## H/Si(100)-(2×1) (1 ML, one H per dimer atom), F atom (in FN; bonded to N) of reacted NF3 (split into FN (on Si) and 2 × F (on Si)), 0.85 nm⁻² coverage
r2SCAN ΔSCF on r2SCAN+rVV10 geometries results
remark: not checked against measurements; other products may be lower
ΔBE_initial(F 1s) vs. F bonded to N in NF₃(g): -1.53 eV

## bare TiN(100), F atom (in F5Mo; bonded to Mo) of the adsorbed product of the step MoF6 → MoF5* + F*, coverage 0.86 per nm²
r2SCAN ΔSCF on r2SCAN+rVV10 geometries results
remark: not checked against measurements; the program warned about the relaxation's electronic state; may be in another magnetic state; the product may have lower forms
initial-state F 1s chemical shift referenced to Mo-bonded F in the free MoF₆ molecule, after adding the surface's pre-adsorption work function: -4.39 eV

## a-Al₂O₃ (7.2 OH/nm²), F atom (bonded to Cl; one of 2 alike) of intact adsorbed ClF3, 0.90 nm⁻² coverage
r2SCAN ΔSCF on r2SCAN+rVV10 geometries results
remark: not checked against measurements; one small patch, and a learned potential made the glass; the surface is metastable, as it has a lower form; at best metastable, as a reacted form is lower
initial-state part of the F 1s shift (relative to F bonded to Cl in gaseous ClF3, 1.71 Å from its heavy neighbour): 0.18 eV

## dehydrated amorphous SiO₂ with strained, exposed Si sites and 1.4 free OH/nm², F atom (in FN; bonded to N; accepting an H bond from O) of reacted NF3 (split into FNO (with O from the slab, with no bond to the surface) and 2 × F (on Si)), 0.69 nm⁻² coverage
r2SCAN ΔSCF on r2SCAN+rVV10 geometries results
remark: not checked against measurements; one small patch, and a learned potential made the glass; the surface is metastable, as it has a lower form; other products may be lower
ΔBE_initial(F 1s) vs. F bonded to N in NF₃(g): -2.27 eV

## a-HfO₂ (6.7 OH/nm²), F atom (bonded to Xe, and to Hf of the surface) of intact adsorbed XeF2, 0.84 nm⁻² coverage
r2SCAN ΔSCF on r2SCAN+rVV10 geometries results
remark: not checked against measurements; one small patch, and a learned potential made the glass; at best metastable, as a reacted form is lower
ΔBE_initial(F 1s) vs. F bonded to Xe in XeF₂(g): 0.74 eV

## Si₀.₅Ge₀.₅(100)-2×1 with 1 ML of H (one on every dimer atom), F atom (in F4S, which has no bond to the surface; bonded to S; F-S 1.56 Å; one of 2 alike) of reacted SF6 (split into F4S (with no bond to the surface) and 2 × F (on Si)), 0.82 nm⁻² coverage
r2SCAN ΔSCF on r2SCAN+rVV10 geometries results
remark: not checked against measurements; one random arrangement of the alloy; other products may be lower
ΔBE_initial(F 1s) vs. F bonded to S in SF₆(g): 0.28 eV